First-principles data

Within r2SCAN, Ba2ScOsO6 [I4/mmm] is found to have a formation energy of -2.8 eV/atom.
Within r2SCAN+rVV10, Tl2BaPbTe4 [I-42m] is found to have a formation energy of -0.7 eV/atom.